DFT results

When Ru incorporated on the Ti sublattice (Ru_Ti) in β-TiAl₂O₅ (substituted fraction x = 1/6) is calculated with DFT-r2SCAN, the net spin moment of the cell is 2 μB and the largest spin moment on one atom is 1.239 μB.
We ran HSE06+D3(BJ) on a 2D form of ordered AgBr₀.₅Cl₁.₅ (Pm) (5 ML) and found that its theoretical band gap is 0.00 eV.
We ran SCAN+rVV10 on CsPSSe2 (Immm) and found that its mean electron effective mass is 1.06 electron masses.
When a neutral H interstitial in GaBP2 (P-4m2) (32-atom cell) is calculated with DFT-r2SCAN, the largest shift of a host atom is 0.630 Å.
When InZn₃(010) (Cmcm) (film thickness 12.6 Å) is calculated with DFT-HSE06, the theoretical band gap is 0.00 eV.
We ran DFT-r2SCAN on Sn₂Ir₂Ca(110) (P4/nmm) (film thickness 6.5 Å) and found that its work function is 3.84 eV.
When RuCoSrGe₂ (I4̄m2) is calculated with DFT-PBEsol, the bulk modulus is 91 GPa.
When Al substituting for Ge (9-fold site) in Ca5Ge3 (I4/mcm) (1 in 12) is calculated with r²SCAN+SOC, the density of states within about 0.4 eV of the Fermi level is 0.406 states/eV per atom.
When S incorporated on the Se sublattice (S_Se) (site 2 of 3) in a sheet of Nb₂CuSe₆ (substituted fraction x = 1/18) is calculated with DFT-HSE06, the density of states within about 0.4 eV of the Fermi level is 0.291 states/eV per atom.
When IrV₂Ti(110) (Ama2) (film thickness 5.9 Å) is calculated with r²SCAN+SOC, the theoretical band gap is 0.00 eV.
When BaAu3Si (I4mm) is calculated with DFT-r2SCAN, the density of states within about 0.4 eV of the Fermi level is 0.398 states/eV per atom.
We ran DFT-r2SCAN on Cr₂W₃(001) (P4/mmm) (film thickness 7.6 Å) and found that its surface energy is 4.26 J/m².
When Pt incorporated on the Cu sublattice (Pt_Cu) in GaCu₂Ni₃ (P3̄m1) (substituted fraction x = 1/12) is calculated with PBEsol+DMFT, the largest lasting moment of a d shell in the paramagnet is 0.105 μB and the largest instantaneous moment of a d shell is 0.996 μB.
We ran DFT-HSE06 on a neutral vacant Ge site (Va_Ge) in InSc₄GeC₂ (P6̄m2) (32-atom supercell, referenced to the pure elements) (remark: doubtful: it includes the strain energy of another functional's geometry) and found that its formation energy is 1.46 eV.
When Ca₄GeTe₂S₃ (C2) is calculated with DFT-PBEsol, the onset of strong absorption (10 per μm) is 2.598 eV, the reflectance at 589 nm is 29.18 %, the refractive index at 589 nm is 3.349, the extinction coefficient at 589 nm is 0.047, the refractive index at 193 nm is 1.641 and the extinction coefficient at 193 nm is 1.926.
We ran DFT-r2SCAN on Zn₂IrMg(100) (I4̄m2) (film thickness 3.8 Å) and found that its mean distance to the nearest neighbour is 2.537 Å, its distance between the film's outermost nuclei is 3.148 Å and its shortest distance between two atoms is 2.438 Å.
We ran HSE12s on Zn₃NiY(010) (P2₁/m) (film thickness 8.0 Å) (remark: doubtful: it includes the strain energy of another functional's geometry) and found that its surface energy is 1.22 J/m².
When a neutral Co-on-Si antisite (site 2 of 3) in Ca2CoPt3Si4 (P-4m2) (30-atom cell) is calculated with DFT-r2SCAN, the mean outward shift of the defect site's first shell of neighbours is 0.083 Å and the largest shift of a host atom is 0.111 Å.
When Cu incorporated on the Pd sublattice (Cu_Pd) (next to 8 Pd and 4 Sc) in Pd₆HfSc (P4/mmm) (substituted fraction x = 1/24) is calculated with DFT-HSE06 (remark: doubtful), the density of states within about 0.4 eV of the Fermi level is 0.131 states/eV per atom.
When Cd incorporated on the Pd sublattice (Cd_Pd) (site 4 of 4) in Pd₉Mn₂Zr (P4/mmm) (substituted fraction x = 1/18) is calculated with DFT-r2SCAN (remark: doubtful: it includes the strain energy of another functional's geometry), the substitution energy is -0.01 eV.
We ran DD-r²SCANH on Se incorporated on the Si sublattice (Se_Si) in reidite (ZrSiO₄) (substituted fraction x = 1/4) and found that its theoretical widest gap near the Fermi level is 5.168 eV and its theoretical gap between filled and empty levels is 5.168 eV. In the lab, undoped ZrSiO4 (amorphous) shows a band gap of 6.0 eV.
We ran HLE16 on Cd incorporated on the Tl sublattice (Cd_Tl) in TlCsCl₂ (R3m) (Cd doping level: 25%) and found that its theoretical widest gap near the Fermi level is 2.304 eV and its theoretical gap between filled and empty levels is 1.750 eV.
When ordered Ta₀.₅Nb₀.₅W(110) (Fm3̄m) (film thickness 9.1 Å) is calculated with DFT-PBEsol, the work function is 4.78 eV.
We ran DFT-r2SCAN on a neutral Mo vacancy in TaW2Mo (F-43m) (32-atom cell, from the pure elements) and found that its formation energy is 3.94 eV.
When the (001) surface of Ti5CN4 (I4/mmm) (10.6 Å film) is calculated with DFT-HSE06 (remark: doubtful: it includes the strain energy of another functional's geometry), the surface energy is 1.54 J/m².
When Zn₂Hg₂SeTe₃(112̄0) (P3m1) (film thickness 6.6 Å) is calculated with DFT-PBEsol, the ionization potential is 5.42 eV.
We ran DFT-HSE06 on Rh₄YGe₂(001) (P4₂/mnm) (film thickness 3.8 Å) (remark: doubtful: it includes the strain energy of another functional's geometry) and found that its surface energy is 1.86 J/m².
When a neutral Ca-on-Au antisite (Ca_Au) in Au₃Mg₂Ca₃ (P3̄1m) (supercell of 48 atoms) is calculated with HISS, the density of states within about 0.4 eV of the Fermi level is 0.432 states/eV per atom.
We ran DFT-HSE06 on RbSb(001) (P2₁2₁2₁) (film thickness 6.4 Å) and found that its theoretical band gap is 1.33 eV. When bulk RbSb (P212121) is measured, the band gap is 0.88 eV.
We ran DFT-HSE06 on the (100) surface of Zr2AgAl2 (P4/mbm) (9.9 Å film) and found that its density of states within about 0.2 eV of the Fermi level is 0.493 states/eV per atom.
When SiGe₂N₄(010) (P2₁/m) (film thickness 6.0 Å) is calculated with HSE06@PBE, the electron affinity is 4.33 eV.
When a neutral S-on-P antisite in NiPS (Pca21) (24-atom cell, from the pure elements) is calculated with DFT-HSE06 (remark: doubtful: it includes the strain energy of another functional's geometry), the formation energy is 0.56 eV.